compound; space group; functional; ion-clamped dielectric constant (r²SCAN); experimental value
orthorhombic BrCa2O4V; Pbcm; r2SCAN; 3.58; -
orthorhombic O7Si2SrTi; Cmcm; r2SCAN; 3.08; -
triclinic BCu8Ga7O16; P1; r2SCAN; 5.30; -
chalcopyrite GeMgP2; -; r2SCAN; 8.39; -
cubic AgAl5Se8; F-43m; r2SCAN; 7.24; -
KLiSe; P4/nmm; r2SCAN; 3.72; -
orthorhombic Al2GaN3; Cmc2_1; r2SCAN; 4.56; -
orthorhombic GeO4PbSr; P2_12_12_1; r2SCAN; 3.97; -
orthorhombic Ga2GeO5; Pnnm; r2SCAN; 3.27; -
Nowotny–Juza LiPZn; -; r2SCAN; 8.77; -
tetragonal Al2S8Zn5; I-4m2; r2SCAN; 5.12; -
rhombohedral Ba2BrCuO2; R-3m; r2SCAN; 3.61; -
monoclinic Ba3CaO8Pb2; Pm; r2SCAN; 4.47; -
monoclinic CaTe3Zn2; Cc; r2SCAN; 6.43; -
monoclinic S4SiSr2; P2_1/m; r2SCAN; 4.43; -
rhombohedral Cd4Te5Zn; R3m; r2SCAN; 7.64; -
BaY2O4; Pnma; r2SCAN; 4.00; -
tetragonal CaO4W; I4_1/a; r2SCAN; 3.60; electronic permittivity = 3.65 (scheelite, in the basal plane)
monoclinic AsSb2Se2; C2/m; r2SCAN; 18.61; -
RbInTe2; I4/mcm; r2SCAN; 6.42; -
rhombohedral BaO5Sr4; R-3m; r2SCAN; 3.62; -
monoclinic Al3Cu4O32S8Sb; C2/m; r2SCAN; 2.77; -
zinc-blende MgSe; F-43m; r2SCAN; 4.24; MgSe (rock-salt, Fm-3m): electronic permittivity = 5.95
double perovskite CaO6Sr2U; -; r2SCAN; 3.79; -